Calculations on a neutral Al-site vacancy (VAl) (2-fold site) in Al$_5$Fe [I4/mcm, No. 140] (supercell size: 24 atoms) with hybrid DFT (HSE06) yield a density of states within about 0.4 eV of the Fermi level of 0.320 states/eV per atom, a spin polarisation near the Fermi level of -13.05 %, a net spin moment of the cell of 6.585 μB and a largest spin moment on one atom of 2.217 μB.